amorphous InGaZnO4 of low density (5.53 g/cm³), In atom (bonded to 5 O; 2.67 Å from the defect) at interstitial H (charge +1; as a hydroxyl; nearest metals Ga at 2.4 Å, Ga at 2.5 Å, In at 2.7 Å, Ga at 2.8 Å and In at 3.5 Å) by r²SCAN (remark: not checked against measurements; a learned potential made the glass; without the cell's charged background, about 0.2 eV higher per unit of positive charge; with the core hole its sign may differ) => initial-state In 1s core-level shift (CLS) from the mean In binding energy in the defect-free film 0.26 eV, initial-state chemical shift of the In 1s XPS binding energy from the same atom's defect-free value 0.39 eV
amorphous indium-gallium oxide (3:1 In:Ga), In atom (bonded to 5 O; 3.48 Å from the defect) at an O vacancy holding one H (charge -1; as H on metal; the missing O was bonded to 2 In and 2 Ga; nearest metals Ga at 2.0 Å, In at 2.2 Å, In at 2.4 Å, Ga at 2.5 Å and Ga at 3.3 Å) by r²SCAN (remark: not checked against measurements; a learned potential made the glass; it may ionize in a larger cell; metals trap two of the electrons, and in HSE06 such forms are almost never as stable as charge +1; includes a lasting rearrangement of the glass; without the cell's charged background, about 0.2 eV higher per unit of positive charge; with the core hole its sign may differ) => initial-state In 1s core-level shift (CLS) from the mean In binding energy in the defect-free film -0.08 eV, initial-state chemical shift of the In 1s XPS binding energy from the same atom's defect-free value 0.01 eV